| compound | symmetry | system | functional | remark | substitution energy [eV] |
|---|---|---|---|---|---|
| PaN | Fm-3m | Ta_{Pa}, sublattice concentration 1/27 | r²SCAN | - | 1.79 |
| ordered Sn0.5Ge0.5O2 | P-42_1m | Ta_{Sn}, sublattice concentration 1/4 | vdW-DF2 | doubtful: it includes the strain energy of another functional's geometry | -5.18 |